Simulation summary

compound & space group & system & method & result \\
\hline
VNi & P4/nmm & - & PBEsol+SOC & density of states N(E) averaged over approximately E$_{F}$ ± 0.2 eV 0.879 states/eV per atom \\
CuNiYLa & No. 38 & - & PBEsol & density of states N(E) averaged over approximately E$_{F}$ ± 0.2 eV 0.847 states/eV per atom; shear modulus (VRH average) 19.36 GPa; Hill Young's modulus E$_{H}$ 52.84 GPa; Hill-averaged Poisson ratio 0.365; v$_{L}$ (polycrystal) 3.661 km s⁻¹; polycrystalline shear wave velocity 1.689 km s⁻¹ \\
ZnRhHf$_{2}$ & No. 123 & (110) surface plane, 11.6 Å thick film & HSE06 & density of states N(E) averaged over approximately E$_{F}$ ± 0.2 eV 0.613 states/eV per atom \\
Zn$_{3}$NbTi$_{2}$ & No. 123 & (110) surface plane, 7.9 Å thick film & PBEsol & density of states N(E) averaged over approximately E$_{F}$ ± 0.2 eV 1.114 states/eV per atom \\